DFT results

[SCAN+rVV10] monoclinic CuAsO4 [C2/c, no. 15], point defect Cu_As⁰, 36 atoms per supercell: theoretical widest gap near the Fermi level = 0.743 eV, theoretical gap between filled and empty levels = 0.743 eV